Calculated properties

r2SCAN on r2SCAN+rVV10 geometries run on La2Si2O7 in non-crystalline form, reaction Si-O + H2O → Si-OH + H-O of one molecule with one Si-O bond, single site picked for low TS energy, d(Si–O) = 1.61 Å, attacked Si coordination 4 O, leaving O coordination 1 Si + 2 La, angles to the bond at that O = 115°, 144° (remark: barely checked against measurements; a learned potential made the glass; other bonds change too; probably about 0.2 eV too low, to judge by coupled cluster on molecules; the search is unsure in glasses with a metal; the highest of 2 saddles; the attacked bond doesn't fully break) finished: reaction barrier measured from the free molecule and the empty glass = 0.30 eV
LDA on rescaled PBEsol geometries run on iridium (Fm-3m), [010]-oriented step edge on the (100) face, obtained from the unreconstructed stepped (301) surface with single-layer steps and 5.8 Å terraces (remark: such dipoles came out smaller than the few measured ones) finished: dipole moment per step-edge period μ_step (positive for a work function decrease) = 0.256 D
r2SCAN+rVV10 with HSE06 band edges run on aluminium antimonide, Sn atom occupying a Sb lattice site (remark: a further charge may be stable; this method missed its lab check) finished: most positive stable charge state = 0.00 e, minimum stable charge state = -1 e
optB88-vdW//rev-vdW-DF2 run on reaction W((CH3)3CN)(N(CH3)2)2* → W((CH3)3CN)(N(CH3)2)* + N(CH3)2* on Si-terminated tetragonal WSi2(112) (remark: this method puts whole depositions too far uphill) finished: surface reaction energy ΔE, each adsorbate in its own cell = -0.61 eV
r²SCAN run on Al,Y-codoped polar orthorhombic (Pca2_1) Hf0.5Zr0.5O2 with Al on 6.25% and Y on 6.25% of the cation sites and compensating vacancies on 3.12% of the O sites, at zero stress, single quasirandom Hf14Zr14Al2Y2O62 supercell without domain walls, tensor axes: 1 long axis, 3 along P (P = 0 in fluorite) (remark: not checked against measurements) finished: stiffness matrix element C44 = 60 GPa, stiffness matrix element C55 = 53 GPa, stiffness matrix element C66 = 90 GPa
r2SCAN+rVV10 run on hydroxylated α-Al2O3(0001), with 15.3 bridging OH per nm², band of the symmetric C-H stretch of CH3 bonded to Si (2 modes per cell) at the reacting site after the step O-H* + SiMe2(NMe2)2 → O-SiMe2(NMe2)* + HNMe2, 1.4 nm² cell (remark: the product may have lower forms) finished: mean length of the bonds involved in the stretch = 1.095 Å, Cartesian interatomic force constant along the bond = 29.9 eV/Å²
r²SCAN run on ZrN (Fm-3m), free-standing 0.81 nm diameter [110] nanowire, 14 atoms per repeat, as Zr7N7 (remark: magnetic here, unlike the bulk, perhaps spuriously; a lower magnetic state may have been missed) finished: largest local magnetic moment on any atom = 0.43 μ_B, lowest signed atom-resolved magnetic moment (positive along the largest moment) = 0.00 μ_B, summed site magnetic moments Σm_i per 14-atom cell = 1.15 μ_B
PBEsol ΔSCF on HSE06 geometries run on amorphous Al2O3 on amorphous InGa3Zn2O8, O atom (bonded to 1 H at 0.98 Å and 2 Al at 1.78 to 1.87 Å; bonded to the added H; 2.4 Å into the amorphous Al2O3 from the interface) at an O vacancy with added 2 H (charge +4; 1.1 Å into the amorphous Al2O3 from the interface) in a stack (remark: atoms' shifts narrowly missed their lab check; one small model of the interface; includes a wider rearrangement of the stack; atoms move off their sites; the passivant doesn't stay bonded at the defect) finished: O 1s core-level shift (CLS) referenced to the same atom in the defect-free cell = 2.70 eV, contribution of initial-state effects to the oxygen 1s XPS shift compared with the same atom without the defect = 2.35 eV, final-state term of ΔE_B(O 1s) relative to the same atom in the defect-free model = 0.35 eV
r²SCAN run on amorphous In-Ga-Zn oxide (In:Ga:Zn = 2:2:1), O atom (bonded to 1 In, 1 Ga and 1 Zn; 2.03 Å from the defect) at interstitial H (charge -1; as a hydroxyl; nearest metals Zn at 2.5 Å, In at 2.7 Å, Zn at 2.7 Å, In at 3.0 Å and Ga at 3.1 Å) (remark: not checked against measurements; a learned potential made the glass; metals trap two of the electrons, and in HSE06 such forms are almost never as stable as charge +1; without the cell's charged background, about 0.2 eV higher per unit of positive charge; with the core hole its sign may differ) finished: O 1s BE shift (initial state only) vs. mean O BE of the defect-free film = -0.29 eV, initial-state ΔBE(O 1s) vs. the same atom without the defect = -0.09 eV
rev-vdW-DF2//r2SCAN+rVV10 run on N2O adsorbed on a free monolayer of MoS2, coverage 0.72 per nm², intact (remark: not checked against measurements) finished: adsorbate binding energy E_b (more negative = stronger binding) = -0.16 eV
r2SCAN+rVV10 run on OH-terminated amorphous SiO2 (4.1 OH nm⁻²), loss peak (mostly the O-H stretch of OH bonded to Si; the lower in wavenumber of 2 such) in the infrared difference spectrum (after less before, reacting groups only, field normal to the surface, 20 cm-1 line width) of the step O-H* + Si(nPr)Cl3 → O-Si(nPr)Cl2* + HCl, A_cell = 1.5 nm² (remark: not checked against measurements; one small patch, and a learned potential made the glass; the product may have lower forms) finished: integrated IR intensity of a single line as high as the loss peak, per cell = 5.3 km/mol
transition-state theory with Eckart tunneling on ωB97M-V//ωB97X-D3(BJ) run on Ir(acac)(CO)2 + SiH2Cl2 → IrH(CO)2 + SiHCl2OC(CH3)(CHC(CH3)(O)) (ligand exchange, gas phase), acac: acetylacetonate (remark: not checked against measurements) finished: log10(k_∞/cm³ molecule⁻¹ s⁻¹) at 100 °C = -27.6, log10(k_∞/cm³ molecule⁻¹ s⁻¹) at 200 °C = -24.9, log10(k_∞/cm³ molecule⁻¹ s⁻¹) at 300 °C = -23.2, log10(k_∞/cm³ molecule⁻¹ s⁻¹) at 400 °C = -22.0
r2SCAN-D4//ωB97X-D3(BJ) run on gas-phase dissociative electron attachment e⁻ + CoCl2(NCMe) → CoCl(NCMe) + Cl⁻, NCMe: acetonitrile (remark: not checked against measurements) finished: thermodynamic energy threshold E_thr at 0 K = -0.14 eV
RPBE//r2SCAN+rVV10 run on bare (111) face of copper, reaction benzotriazole → C6H5N3* (with its ring open), slab cell with a surface area of 0.88 nm² (remark: r2SCAN+rVV10 missed its lab check on barriers) finished: transition-state energy relative to the adsorbed state = 1.38 eV, apparent barrier (transition state vs. separated reactants) = 1.85 eV
LAK + Boltzmann transport with a constant mean free path run on CdLi2Pb (F-43m), crystal structure from r2SCAN (remark: not checked against measurements; the lattice has imaginary phonons at 295 K in one or more functionals) finished: [ρ(B) − ρ(0)]/ρ(0) (orbital, B ⊥ J, mean of three axes, Bλ = 100 T nm) = 4.3 %, [ρ(B) − ρ(0)]/ρ(0) (orbital, B ⊥ J, mean of three axes, Bλ = 1000 T nm) = 160 %, orbital contribution to the longitudinal magnetoresistance at Bλ = 100 T nm, averaged over x, y and z = 3.6 %, orbital contribution to the longitudinal magnetoresistance at Bλ = 1000 T nm, averaged over x, y and z = 66 %
r²SCAN run on carborundum (F-43m), four-layer hexagonal inclusion on (111), for the pair of bounding faces finished: expansion normal to the fault plane = 0.035 Å, electron potential-energy step across the fault, towards the cation face = 0.501 eV